Computed values

Al1 In1 N2 [P4/mmm] by PBEsol => ΔH_mix relative to AlN (Fm-3m) and InN (Fm-3m) 270.3 meV atom⁻¹